1. isolated Y⁰–Te⁰ atom pair, lowest state found, referenced to the free atoms: scalar-relativistic MP2 (remark: not checked against measurements) interatomic potential energy U(r) at r = 0.4 Å 5548.9 eV, interatomic potential energy U(r) at r = 0.45 Å 3957.9 eV, interatomic potential energy U(r) at r = 0.5 Å 2930.7 eV, interatomic potential energy U(r) at r = 0.6 Å 1703.2 eV, interatomic potential energy U(r) at r = 0.7 Å 1012.9 eV, interatomic potential energy U(r) at r = 0.8 Å 609.2 eV
2. an isolated pair of neutral Ti and Lu atoms, lowest electronic state found, relative to the separate atoms: scalar-relativistic r2SCAN (remark: not checked against measurements) interatomic potential energy U(r) at r = 0.3 Å 8797.5 eV, interatomic potential energy U(r) at r = 0.35 Å 5852.9 eV, interatomic potential energy U(r) at r = 0.4 Å 3990.3 eV, interatomic potential energy U(r) at r = 0.45 Å 2767.7 eV, interatomic potential energy U(r) at r = 0.5 Å 1967.8 eV, interatomic potential energy U(r) at r = 0.6 Å 1066.3 eV
3. isolated Na⁰–Sb⁰ atom pair, lowest state found, referenced to the free atoms: scalar-relativistic PBE0 (remark: not checked against measurements) interatomic potential energy U(r) at r = 1.1 Å 62.80 eV, interatomic potential energy U(r) at r = 1.2 Å 41.31 eV, interatomic potential energy U(r) at r = 1.3 Å 27.94 eV, interatomic potential energy U(r) at r = 1.4 Å 19.40 eV, interatomic potential energy U(r) at r = 1.5 Å 13.79 eV, interatomic potential energy U(r) at r = 1.6 Å 9.994 eV
4. isolated Y⁰–Ru⁰ atom pair, lowest state found, referenced to the free atoms: scalar-relativistic Hartree-Fock (remark: not checked against measurements) interatomic potential energy U(r) at r = 0.7 Å 847.0 eV, interatomic potential energy U(r) at r = 0.8 Å 516.8 eV, interatomic potential energy U(r) at r = 0.9 Å 311.3 eV, interatomic potential energy U(r) at r = 1 Å 187.4 eV, interatomic potential energy U(r) at r = 1.1 Å 113.9 eV, interatomic potential energy U(r) at r = 1.2 Å 69.62 eV
5. isolated Fe⁰–Cu⁰ atom pair, lowest state found, referenced to the free atoms: scalar-relativistic ωB97M-V (remark: not checked against measurements) interatomic potential energy U(r) at r = 1.2 Å 30.42 eV, interatomic potential energy U(r) at r = 1.3 Å 19.36 eV, interatomic potential energy U(r) at r = 1.4 Å 11.95 eV, interatomic potential energy U(r) at r = 1.5 Å 7.305 eV, interatomic potential energy U(r) at r = 1.6 Å 4.316 eV, interatomic potential energy U(r) at r = 1.8 Å 0.923 eV
6. isolated Co⁰–Cu⁰ atom pair, lowest state found, referenced to the free atoms: scalar-relativistic LDA (remark: not checked against measurements) interatomic potential energy U(r) at r = 1.2 Å 26.13 eV, interatomic potential energy U(r) at r = 1.3 Å 15.14 eV, interatomic potential energy U(r) at r = 1.4 Å 8.322 eV, interatomic potential energy U(r) at r = 1.5 Å 4.000 eV, interatomic potential energy U(r) at r = 1.6 Å 1.177 eV, interatomic potential energy U(r) at r = 1.8 Å -1.646 eV
7. an isolated pair of neutral Ta and Pt atoms, lowest electronic state found, relative to the separate atoms: scalar-relativistic ωB97M-V (remark: not checked against measurements; lacks spin-orbit coupling, which matters here) interatomic potential energy U(r) at r = 1.8 Å 0.935 eV, interatomic potential energy U(r) at r = 2 Å -2.826 eV
8. an isolated pair of neutral Kr and Pt atoms, lowest electronic state found, relative to the separate atoms: scalar-relativistic LDA (remark: not checked against measurements) interatomic potential energy U(r) at r = 0.35 Å 9545.8 eV, interatomic potential energy U(r) at r = 0.4 Å 6572.7 eV, interatomic potential energy U(r) at r = 0.45 Å 4630.4 eV, interatomic potential energy U(r) at r = 0.5 Å 3289.2 eV, interatomic potential energy U(r) at r = 0.6 Å 1740.6 eV, interatomic potential energy U(r) at r = 0.7 Å 998.3 eV
9. isolated Ag⁰–Lu⁰ atom pair, lowest state found, referenced to the free atoms: scalar-relativistic r2SCAN (remark: not checked against measurements) interatomic potential energy U(r) at r = 1.5 Å 23.89 eV, interatomic potential energy U(r) at r = 1.6 Å 15.12 eV, interatomic potential energy U(r) at r = 1.8 Å 5.590 eV, interatomic potential energy U(r) at r = 2 Å 1.303 eV, interatomic potential energy U(r) at r = 2.2 Å -0.663 eV, interatomic potential energy U(r) at r = 2.4 Å -1.539 eV
10. an isolated pair of neutral Pb and Bi atoms, lowest electronic state found, relative to the separate atoms: scalar-relativistic MP2 (remark: not checked against measurements) interatomic potential energy U(r) at r = 0.9 Å 721.6 eV, interatomic potential energy U(r) at r = 1 Å 456.4 eV, interatomic potential energy U(r) at r = 1.1 Å 291.6 eV
11. isolated Ga⁰–Kr⁰ atom pair, lowest state found, referenced to the free atoms: scalar-relativistic CCSD(T) (remark: not checked against measurements) interatomic potential energy U(r) at r = 1.4 Å 27.56 eV, interatomic potential energy U(r) at r = 1.5 Å 19.11 eV, interatomic potential energy U(r) at r = 1.6 Å 13.36 eV, interatomic potential energy U(r) at r = 1.8 Å 6.693 eV, interatomic potential energy U(r) at r = 2 Å 3.463 eV, interatomic potential energy U(r) at r = 2.2 Å 1.824 eV
12. isolated Tl⁰–Bi⁰ atom pair, lowest state found, referenced to the free atoms: scalar-relativistic CCSD(T) (remark: not checked against measurements; lacks spin-orbit coupling, which matters here) interatomic potential energy U(r) at r = 2 Å 5.224 eV, interatomic potential energy U(r) at r = 2.2 Å 1.624 eV, interatomic potential energy U(r) at r = 2.4 Å -0.053 eV, interatomic potential energy U(r) at r = 2.6 Å -0.829 eV